Calculated properties

Q: What does r2SCAN+rVV10 give for DyHIBr [R3m, #160]?
A: The formation energy is -1.58 eV per atom.

Task: estimate the DFT-r2SCAN result for La3Mg3AuIn2 [P-62m, #189].
Answer: formation energy -0.58 eV per atom

Task: estimate the DFT-r2SCAN result for Ba4GaSn [P-1, #2].
Answer: formation energy -0.50 eV per atom

Q: What does DFT-r2SCAN give for Y3MgSc3Se8 [R-3m, #166]?
A: The formation energy is -1.93 eV per atom.

Task: estimate the DFT-r2SCAN result for Y2MgRh3 [P-3m1, #164].
Answer: formation energy -0.77 eV per atom

Q: What does DFT-r2SCAN give for Sc3AuC [Pm-3m, #221]?
A: The formation energy is -0.72 eV per atom.

Q: What does r2SCAN+rVV10 give for RaAcCuTe3 [Cmcm, #63]?
A: The formation energy is -1.48 eV per atom.

Task: estimate the r2SCAN+U result for Hg3VTe2F6 [C2/m, #12].
Answer: formation energy -1.84 eV per atom

Q: What does DFT-r2SCAN give for BaCa3Zn4 [P4/mmm]?
A: The formation energy is -0.18 eV per atom.

Task: estimate the DFT-r2SCAN result for FeCoPt2 [Cmmm, #65].
Answer: formation energy -0.26 eV per atom

Task: estimate the DFT-r2SCAN result for SrHfRh [P4/nmm, #129].
Answer: formation energy -0.51 eV per atom

Q: What does r2SCAN+rVV10 give for C8H9FN6O [P-1, #2]?
A: The formation energy is -0.26 eV per atom.

Task: estimate the DFT-r2SCAN result for Ag2PSe4 [Cmcm].
Answer: formation energy -0.05 eV per atom

Task: estimate the DFT-r2SCAN result for FrK2Sc(PO4)2 [P-3m1, #164].
Answer: formation energy -2.77 eV per atom

Q: What does DFT-r2SCAN give for low-temperature Ni3Sn2?
A: The formation energy is -0.21 eV per atom.
Experimentally, Ni3Sn2 (phase not stated) has a formation enthalpy of -157 kJ/mol, or -0.325 eV/atom (298 K).

Task: estimate the DFT-r2SCAN result for Ag3Sc3SnSe8 [R-3m, #166].
Answer: formation energy -1.08 eV per atom

Q: What does r2SCAN+rVV10 give for Ba4AgGa [P4/mmm]?
A: The formation energy is -0.24 eV per atom.

Q: What does r2SCAN+rVV10 give for NbTeSe4 [C2/c, #15]?
A: The formation energy is -0.47 eV per atom.

Q: What does r2SCAN+rVV10 give for Tl3MnPa2S6 [C2/m, #12]?
A: The formation energy is -1.19 eV per atom.

Task: estimate the DFT-r2SCAN result for Ca2Cu2AsP [P-6m2, #187].
Answer: formation energy -0.96 eV per atom

Q: What does r2SCAN+U give for CaCu3Ni4O12 [Im-3]?
A: The formation energy is -1.04 eV per atom.

Task: estimate the DFT-r2SCAN result for Eu3NpO7 [P-1, #2].
Answer: formation energy -3.32 eV per atom

Task: estimate the DFT-r2SCAN result for Ag5In2F12 [C2/m].
Answer: formation energy -1.84 eV per atom

Q: What does DFT-r2SCAN give for Rb4AuO4 [I4/m, #87]?
A: The formation energy is -1.05 eV per atom.

Task: estimate the DFT-r2SCAN result for ScZrPdPt [F-43m, #216].
Answer: formation energy -0.97 eV per atom

Task: estimate the r2SCAN+U result for Fe17InO24 [Imm2, #44].
Answer: formation energy -1.65 eV per atom

Task: estimate the DFT-r2SCAN result for Ag2SeO3 [P2_1/c, #14].
Answer: formation energy -0.56 eV per atom
When it is measured, the formation enthalpy is -87.3 kcal/mol (298 K).

Q: What does r2SCAN+rVV10 give for La3MnS6 [Cmc2_1, #36]?
A: The formation energy is -2.05 eV per atom.

Q: What does DFT-r2SCAN give for Ag2Hf(PO4)2 [P-3]?
A: The formation energy is -2.25 eV per atom.

Q: What does r2SCAN+U+rVV10 give for In2VCl5 [Imm2]?
A: The formation energy is -1.15 eV per atom.

Q: What does DFT-r2SCAN give for SrMgPt2Si2 [P-3m1, #164]?
A: The formation energy is -0.90 eV per atom.

Q: What does DFT-r2SCAN give for Pd3Ag5Au2 [P-1]?
A: The formation energy is -0.10 eV per atom.